DFT results

r2SCAN-D4//ωB97X-D3(BJ) run on gas-phase dissociative ionization e⁻ + GaMe2(CH2SiMe3) → GaMe(CH2SiMe3)⁺ + CH3 + 2 e⁻ (remark: not checked against measurements) finished: thermochemical threshold at 0 K = 8.66 eV